First-principles data

1. LaRhIn5 in P4/mmm, No. 123, relaxed using the r2SCAN functional: r²SCAN+SOC + Boltzmann transport with a constant relaxation time (remark: the same calculation in r2SCAN missed its lab check on Hall coefficients for a constant mean free path) ordinary weak-field Hall coefficient at 295 K (negative if electron-like) (field along a) 1.93 ×10⁻¹⁰ m³/C, ordinary weak-field Hall coefficient at 295 K (negative if electron-like) (field along c) -3.88 ×10⁻¹⁰ m³/C, ordinary weak-field Hall coefficient at 295 K (negative if electron-like) (averaged over directions) -0.007 ×10⁻¹⁰ m³/C
2. chlorinated α-Al2O3(0001) surface with 5.1 terminal Cl/nm² and 5.1 bridging OH/nm², etch step *AlCl + *OH + HF(g) + HF(g) → *AlCl-F + HF(g) + H2O(g) (HF turning OH into H2O, with a second HF as the proton's relay), cell area 1.37 nm²: RPBE//r²SCAN+rVV10 (remark: not checked against measurements) co-adsorption energy of both molecules before reaction (negative if bound) -0.07 eV, reaction energy (from the separated reactants to the separated products) -0.34 eV
3. non-crystalline Ga-Zn oxide of metal composition Ga:Zn = 1:5, Zn atom (bonded to 4 O; 3.84 Å from the defect) (the higher in coupling of 2 such) at an O vacancy holding two H (charge +2; as one H on metal and a hydroxyl; the missing O was bonded to 4 Zn; nearest metals Zn at 2.1 Å, Zn at 2.2 Å, Zn at 2.3 Å, Zn at 2.8 Å and Zn at 3.7 Å): LAK on r²SCAN geometries (remark: such values missed their lab check; a learned potential made the glass; the sign means little, as η is near 1) quadrupole coupling C_Q of ⁶⁷Zn 30.8 MHz
4. reaction Ir(MeCp)(cod)(g) + 127/8 O2(g) → Ir(s) + 14 CO2(g) + 23/4 H2(g) + 15/4 H2O(g), cod: 1,5-cyclooctadiene: ωB97M-V with measured sublimation enthalpies (remark: this method missed its lab check) reaction enthalpy at 298 K -66.60 eV
5. In2O3 (bixbyite), (111) surface, no adsorbates, reaction In* + HCOOH(g) → In(HCOO)* + H* (on O) at a top In atom (originally bonded to 5 O), 1.78 nm² supercell: RPBE//r²SCAN+rVV10 (remark: not checked against measurements; a state may be metastable) reaction energy of the ligand's uptake -1.09 eV
6. baddeleyite-type hafnia, Ni_Hf defect, ground-state configuration in each charge state: r2SCAN meta-GGA (remark: the spin is unsure; the supercell may bias an open shell's anisotropy; not checked against measurements) slope of the formation energy with tensile biaxial strain in the (001) plane (charge -1, Fermi level at the valence band top) 72 meV/%, slope of the formation energy with tensile strain under uniaxial stress along [100] (charge -1, Fermi level at the valence band top) -27 meV/%
7. Al in Fm-3m, cleavage through a sheet of Bi on Al sites in the (111) plane, 3.63 Bi per nm² or 1 per 4 primitive cells of the plane, neutral cell, cut between atomic planes 2.30 Å apart: PBEsol on rescaled r²SCAN geometries (remark: the same calculation in r2SCAN missed its lab check; the guests' form in the crystal is probably only metastable) change in the relaxed work of separation per Bi atom (its segregation energy from the crystal to the new surface, negative if it embrittles) -1.83 eV, relative change in the relaxed work of separation (from the pure crystal's) -53.6 %
8. Al substituting for Cu at the coincidence interface of Al-terminated θ-CuAl2(001) with O-terminated α-quartz SiO2(0001), antisite at an Cu site, 2.1 Å from the interface plane, 1.08 nm² of interface per antisite, matching 3:5 surface unit cells, rotated 15°, SiO2 at 3.5% and -0.4% strain: r2SCAN meta-GGA (remark: not checked against measurements; an idealized interface, with no sites tried inside the SiO2; the partner has distorted) segregation energy from a substitutional site in bulk CuAl2 (negative if bound) -0.13 eV